Computed values

With GGA-PBEsol, we obtain for NiCo6Al (space group P4/mmm) an E_form of -0.09 eV atom⁻¹.